Simulation summary

Sr₃ScIrO₆ [R3̄c], conduction-band electrons | r2SCAN+SOC | Seebeck coefficient S at T = 900 K and doping concentration 1e+18 cm⁻³: -751 μV K⁻¹ | Seebeck coefficient S at T = 900 K and doping concentration 1e+19 cm⁻³: -553 μV K⁻¹ | Seebeck coefficient S at T = 900 K and doping concentration 1e+20 cm⁻³: -355 μV K⁻¹ | Seebeck coefficient S at T = 900 K and doping concentration 1e+21 cm⁻³: -164 μV K⁻¹
SmOBr [P4/nmm] | r2SCAN+rVV10 | per-axis rms displacement of Sm atoms from equilibrium at 0 K: 0.033 angstrom | per-axis rms displacement of O atoms from equilibrium at 0 K: 0.053 angstrom | per-axis rms displacement of Br atoms from equilibrium at 0 K: 0.047 angstrom
Ba₂NF [R3̄m] | r2SCAN+SOC (remark: The undoped crystal's own electrons and holes change the coefficient by 10 μV/K or more up to 10¹⁹ per cm³ at 900 K, and the second set's often at heavier doping and lower temperature too. Those values, of which some even have their sign reversed, hang on the gap, and on giving electrons and holes the same relaxation time. r2SCAN usually makes a gap too narrow. HSE06 gives these bands a gap of 1.89 eV) | Seebeck coefficient S_a of the undoped material at 900 K: -572 μV K⁻¹ | thermopower S (undoped, c direction, 900 K): -708 μV K⁻¹
SnO(SeO3) [Ima2] | r²SCAN | per-axis rms displacement of Sn atoms from equilibrium at 0 K: 0.032 angstrom | per-axis rms displacement of Se atoms from equilibrium at 0 K: 0.039 angstrom | per-axis rms displacement of O atoms from equilibrium at 0 K: 0.065 angstrom